Simulation summary

We ran HSE06 + spin-orbit coupling on valence-band holes in SrCaCr2O8 (space group I-4m2, no. 119) (remark: The holes are so heavy that they may hop rather than move in bands, which the calculation assumes) and found that its highest power factor over relaxation time (300 K) is 17 ×10¹⁰ W/(m K² s), its highest power factor over relaxation time (600 K) is 36 ×10¹⁰ W/(m K² s) and its highest power factor over relaxation time (900 K) is 41 ×10¹⁰ W/(m K² s).